Computed values

shorted MIM capacitor with a wurtzite Al0.67Sc0.33N(0001) dielectric and Pt(111) electrodes, 8 cation planes thick, ordered alloy with zigzag chains of the rarer cation, fcc Pt strained to fit the film, abrupt single-domain model, polarized from bottom to top, with one N moved from the film's outermost layer into the electrode at the bottom interface, one per 55 Å², neutral cell, planes counted from the interface that the polarization points away from by r²SCAN+rVV10 (remark: not checked against measurements; an electrode reconstructed) → density of states at the Fermi level in cation plane 7 0.010 per eV per cation, density of states at the Fermi level in cation plane 8 0.019 per eV per cation